[DFT-r2SCAN] ordered Hf0.5Zr0.5Ag (P4mm): unit-cell edge length a = 3.455 Å, lattice parameter c = 6.585 Å, density = 10.25 g/cm³, mean NN distance = 2.893 Å
[DFT-PBEsol] LaCoNiAs2 (lanthanum cobalt nickel arsenide) (I-4m2): unit-cell edge length a = 4.060 Å, lattice parameter c = 10.10 Å, density = 8.106 g/cm³, mean NN distance = 2.503 Å, shortest La–neighbor distance in the first coordination shell = 3.184 Å, longest La–neighbour distance in the first coordination sphere = 3.240 Å
[DFT-r2SCAN] YGaN2 (yttrium gallium nitride) (I-42d): unit-cell edge length a = 5.459 Å, lattice parameter c = 7.138 Å, density = 5.828 g/cm³, mean NN distance = 2.052 Å
[r²SCAN+D3(BJ)] tellurantimony (Sb2Te3): unit-cell edge length a = 4.280 Å, lattice parameter c = 30.95 Å, density = 6.354 g/cm³, mean NN distance = 3.030 Å, shortest Sb–neighbor distance in the first coordination shell = 2.997 Å, longest Sb–neighbour distance in the first coordination sphere = 3.163 Å [measured: a = 4.26, c = 30.5 Å (Bi2Te3 type), density = 6.5 g/cm³ (rhombohedral)]